r2SCAN predicts that Ba$_7$Ta$_3$O$_{15}$ (barium tantalum oxide) (space group P1) has a mean Bader charge (Ba) of 1.58 e, a mean Bader charge (Ta) of 2.91 e and a mean Bader charge (O) of -1.32 e.
r2SCAN predicts that Nb$_4$CrSi$_3$ (niobium chromium silicide) (space group I4/mcm) has a mean Bader charge (Nb) of 0.80 e, a mean Bader charge (Cr) of 0.43 e and a mean Bader charge (Si) of -1.21 e.
r2SCAN gives intermetallic Cu$_5$Au$_2$Zn$_4$ (space group C2/m) a mean Bader charge (Cu) of 0.04 e, a mean Bader charge (Au) of -0.68 e and a mean Bader charge (Zn) of 0.29 e.
r2SCAN predicts that Ti3VGa2N2 (space group P3m1) has a mean Bader charge (Ti) of 1.45 e, a mean Bader charge (V) of 1.21 e, a mean Bader charge (Ga) of -0.92 e and a mean Bader charge (N) of -1.86 e.